DFT results

| Formula | Space group | Functional | Remark | low-frequency dielectric constant |
|---|---|---|---|---|
| HgZn2S3 | I-4m2 | PBEsol | doubtful | 13.6 |